Calculated properties

[MACE-MPA-0+D3(BJ) (machine-learned potential)] RbGeVCl6 (P312), (11-20) face, t_film = 6.5 Å: surface energy γ = 0.18 J/m^2
[optB88-vdW] L12 VRh3, Au_Rh, substituted fraction x = 1/24: DOS within ~0.4 eV of EF = 0.845 states/eV per atom
[DFT-HSE06] Zr3Au2Al (Fd-3m), Sc_Zr, substituted fraction x = 1/12 (remark: doubtful: it includes the strain energy of another functional's geometry): substitution energy E_sub = -0.39 eV
[r2SCAN+rVV10] Hf2Ge (I4/mcm), Ir substituting for Hf, 1 in 16: DOS within ~0.4 eV of EF = 0.464 states/eV per atom
[DFT-PBEsol] CaPdAuAg (I-4m2), (100) surface, 6.3 Å film: surface energy γ = 1.00 J/m^2
[r2SCAN+SOC] Ca3Ga3Si (P-1), V_Ga^{0} (next to 2 Ga), 28-atom supercell, referenced to the pure elements (remark: doubtful: it includes the strain energy of another functional's geometry): defect formation enthalpy ΔHf = 1.52 eV
[DFT (LDA)] Hf2Sb (I4/mmm), (001) surface, 4.7 Å film: DOS within ~0.2 eV of EF = 1.310 states/eV per atom
[DFT-r2SCAN] Mo2Si5C7 (R3m), P_Si (site 4 of 5), 20% P substitution: DOS within ~0.4 eV of EF = 0.268 states/eV per atom
[DFT-HSE06] Cd5Zn5S8Se2 (Cm), neutral Se vacancy (site 1 of 2), 40-atom cell: calculated largest Eg near the Fermi energy = 2.162 eV, calculated occupied-unoccupied gap = 2.162 eV
[DFT-r2SCAN] Zn2MnPN4 (Fmm2), Al_Zn, substituted fraction x = 1/8: calculated largest Eg near the Fermi energy = 1.187 eV, calculated occupied-unoccupied gap = 0.000 eV
[DFT-r2SCAN] LaRhGa (P6_3/mmc): lattice parameter a = 4.362 Å, unit-cell edge length c = 8.105 Å
[DFT-r2SCAN] YSc2Al (P4/mmm), V_Al^{0}, 32 atoms per supercell: DOS within ~0.4 eV of EF = 1.328 states/eV per atom